compound & system & method & remark & result \\
\hline
periclase (MgO) & Ga$_{Mg}$–H$_{i}$ center, charge -1, spin 1/2, about C3v symmetry, nucleus: Mg with 1 H at 1.84 Å and 6 O at 2.11 to 2.25 Å, 2.88 Å from the atom with the most spin, mean of 3 alike & r2SCAN on HSE06 geometries & this charge is never the stable one; the isotropic part lacks core polarization & isotropic hyperfine constant a(²⁵Mg) -1.45 MHz; ²⁵Mg axial hyperfine parameter b (A∥ = a + 2b) -0.40 MHz \\
a-In-Ga-O (cation ratio In:Ga = 1:2) & Ga atom (neighbours O at 1.85, 1.85, 1.85 and 1.87 Å; nearest metal Ga at 2.94 Å; 2.57 Å from the defect) at an O vacancy (charge +2; the missing O was bonded to 3 Ga; nearest metals Ga at 2.2 Å, Ga at 2.6 Å, Ga at 2.6 Å, Ga at 3.1 Å and Ga at 3.2 Å) & r2SCAN meta-GGA & such values missed their lab check; a learned potential made the glass; includes a lasting rearrangement of the glass & ⁷¹Ga quadrupolar coupling constant C_Q 22.3 MHz; EFG asymmetry parameter η 0.39 \\
fluorinated monoclinic ZrO$_{2}$($\bar{1}$11) surface at a F coverage of 18.0 nm⁻² & ligand transfer F* + AlCl(CH3)2 → Cl* + AlF(CH3)2, which hands Cl to a top Zr atom (originally bonded to 5 F and 3 O; already with 2 Cl in place of as many F), 1.33 nm² surface cell & HSE06-D3(BJ)//r2SCAN+rVV10 & not checked against measurements; the starting surface has a lower form; the surface is metastable, as it has a lower form & E$_{ads}$ before reaction (negative = bound) -1.53 eV; reaction energy before product desorption, relative to the separated reactants -1.06 eV \\
reaction SiCl4* → SiCl3* + Cl* on Si-terminated MnP-type RhSi(011) (axes b < a < c) precovered with 3.8 CH2CHCH2 per nm² & surface cell area 1.58 nm² & rev-vdW-DF2 & this method missed its lab check on clean surfaces' barriers; the layer rearranges into a lower form than its reference; counts from the reactant's rearranged layer; the top may be too high, as its layer is in a higher form than the reactant's; the barrier may be too low, as DFT didn't follow the whole path & forward barrier E$_{a}$,fwd, referenced to the adsorbed reactant 2.02 eV \\
monoclinic HfO$_{2}$ & Se$_{O}$ center, charge +1, spin 1/2, on the O site with 3 Hf at a mean 2.08 Å, about C1 symmetry, nucleus: O with 3 Hf at 2.05 to 2.25 Å, 2.44 Å from the atom with the most spin & HSE06 hybrid DFT & this charge is never the stable one & principal component of A(¹⁷O) with the smallest absolute value -9.11 MHz; oxygen-17 hyperfine interaction tensor eigenvalue with the middle absolute value -9.79 MHz; ¹⁷O A-tensor eigenvalue of largest magnitude -115 MHz; core-polarisation term of the isotropic ¹⁷O HFCC 30.2 MHz \\
surface reaction Ir(CH$_{2}$CHCH$_{2}$)$_{3}$_ads → Ir(CH$_{2}$CHCH$_{2}$)$_{2}$(CH$_{2}$CCH$_{2}$)_ads + H_ads on Ir(111) with 3.7 × 10¹⁴ cm⁻² of preadsorbed NH & surface cell area 1.61 nm² & harmonic transition-state theory on RPBE//rev-vdW-DF2 & the layer rearranges into a lower form than its reference; counts from the reactant's rearranged layer; the top may be too high, as its layer is in a higher form than the reactant's; the search may have missed a lower arrangement of the layer; the barrier may be too low, as DFT didn't follow the whole path; may be too fast, as any rise to the separated fragments isn't counted; the reactant is unbound in this method, so this means little & log10 of the forward rate constant in s⁻¹ at 200 °C 5.0; log10 of the forward rate constant in s⁻¹ at 300 °C 6.2; log10 of the forward rate constant in s⁻¹ at 400 °C 7.1 \\
a-In-Zn-O (cation ratio In:Zn = 5:1) & In atom (bonded to 5 O at 2.06 to 2.25 Å), quenched structure 4, no defects & HSE06 on r2SCAN geometries & such values missed their lab check, which had only other elements; a learned potential made the glass & ¹¹⁵In quadrupole coupling C_Q (eQV_zz/h) -250 MHz \\
the gas-phase dissociative ionization e⁻ + Zr(NHtBu)(OMe)3 → Zr(NHtBu)(OMe)2 + OCH3⁺ (rearranged) + 2 e⁻ & - & ωB97M-V//ωB97X-D3(BJ) & not checked against measurements & thermochemical threshold at 0 K 12.01 eV \\
initially clean Mo(110) surface with F at a coverage of 1.2 × 10¹⁴ cm⁻² & recoil ejection of MoF from the surface, recoil of 9.008 eV along the outward normal given to the entire MoF group with the ligands it shares with neighbours, 10 Mo–Mo and 2 F–Mo surface bonds, Mo 1.48 Å beneath the top atom, cell area 0.84 nm², 0 K, one trajectory & r2SCAN molecular dynamics & - & restoring force on MoF at 144.28 fs 1.20 eV/Å; restoring force on MoF at 185.59 fs 0.63 eV/Å; restoring force on MoF at 240.6 fs 0.22 eV/Å \\
clean GaAs(001) β2(2×4) & reaction Sb(CH3)3(g) → Sb(CH3)2* + CH3* (dissociative adsorption; Sb(CH3)2 goes to the As atom and CH3 to the Ga atom) at a threefold atom at the trench's edge and the dimer atom that it bears (bare Ga and bare As), 2.55 nm² surface cell & transition-state theory on RPBE//r2SCAN+rVV10 & r2SCAN+rVV10 missed its lab check on barriers; a higher saddle may lie on the way; a lower path may exist & log10 r (r in s⁻¹ per free site), from the gas phase at 1 Torr and 400 °C -11.9; log10 r (r in s⁻¹ per free site), from the gas phase at 1 Torr and 550 °C -9.6; log10 r (r in s⁻¹ per free site), from the gas phase at 1 Torr and 700 °C -8.0 \\
α-cristobalite SiO2(101) with 4.9 single silanols per nm² & band of the torsion of OH bonded to Si (mixed with the bend of OH bonded to Hf; the lower in wavenumber of 2 such; one mode per cell) at the reacting site before the step O-Hf(C5H5)(OH)2* + H2O → O-Hf(OH)3* + CpH (earlier: HfCp(NMe2)3 binds at O-H and loses NMe2 as HNMe2, then H2O replaces the grafted group's NMe2 with OH, releasing HNMe2 (twice)), 1.6 nm² cell & DFT (PBEsol) & such values missed their lab check in r2SCAN+rVV10; less sure, as it couples to atoms that were held & harm. freq. 802 cm^-1 \\
the gas-phase protolysis Zr(OH)2Cl2 + H2O → Zr(OH)3Cl + HCl & - & transition-state theory with Eckart tunneling on CCSD(T)//ωB97X-D3(BJ) & the same calculation in ωB97M-V missed its lab check on rates; its basis overbinds saddles with such heavy atoms, so the barrier is probably too low & log10(k$_{∞}$/cm³ molecule⁻¹ s⁻¹) at 100 °C -16.7; log10(k$_{∞}$/cm³ molecule⁻¹ s⁻¹) at 200 °C -15.9; log10(k$_{∞}$/cm³ molecule⁻¹ s⁻¹) at 300 °C -15.4; log10(k$_{∞}$/cm³ molecule⁻¹ s⁻¹) at 400 °C -15.0 \\
3C-SiC (F-43m) with S on 3.12% of the Si sites (1.5×10²¹ cm⁻³) & periodic array of neutral dopants, at the undoped r2SCAN lattice, site symmetry 3m, no spin-orbit coupling & TASK on r2SCAN geometries & not checked against measurements & doped-to-undoped conduction band velocity ratio at the filling level for one electron per dopant, corrected for supercell band folding 0.81; fraction of spectral weight remaining in the unfolded conduction band at the one-electron-per-dopant filling level 61 %; projection of the conduction band onto S atoms at the Fermi energy for one electron per dopant atom 13 %; projected weight of the undoped conduction band on the atom to be replaced, at the level one electron per dopant would reach 2.3 % \\
diffusion of germanium in bulk copper & - & r2SCAN meta-GGA & this method missed its lab check & Ge_Cu–V_Cu pair migration barrier 0.80 eV \\
amorphous phase of In-Ga-Zn-O with 1:1:2 cation stoichiometry & O atom (bonded to 1 In and 3 Zn; to 1 In and 2 Zn without the defect; 3.88 Å from the defect) at an O vacancy (charge +2; the missing O was bonded to 1 In and 2 Zn; nearest metals Zn at 2.0 Å, Zn at 2.4 Å, In at 2.7 Å, Ga at 3.1 Å and Ga at 3.5 Å) & HSE06 on r2SCAN geometries & such values missed their lab check; a learned potential made the glass & nuclear quadrupole coupling constant C_Q of ¹⁷O -4.08 MHz \\
fluorinated wurtzite ZnO(0001), with 5.6 bridging F per nm² & recoil ejection of O from the surface, single recoil event of 8.959 eV, O knocked outward at 0° to the surface normal, starting 1.69 Å below the highest atom, 4 O-Zn bonds to the substrate, 1.08 nm² supercell at 0 K & r2SCAN molecular dynamics & - & potential energy gain after 58.63 fs 7.22 eV; potential energy gain after 76.62 fs 7.50 eV \\